Calculated properties

According to PBEsol on HSE06 geometries, a nearest-neighbor O_i–C_i pair in Si (charge +1, spin 1/2, about Cs symmetry, nucleus: Si with 1 O at 1.77 Å, 1 C at 1.82 Å and 3 Si at 2.32 to 2.59 Å, 1.82 Å from the atom with the most spin, mean of 2 alike) (remark: sensitive to the k-mesh; rough, as it's sensitive to the k-mesh; the isotropic part lacks core polarization) has a Fermi-contact hyperfine coupling a for silicon-29 of 11.5 MHz and a ²⁹Si dipolar hyperfine coupling T (A∥ = a_iso + 2T) of -0.24 MHz.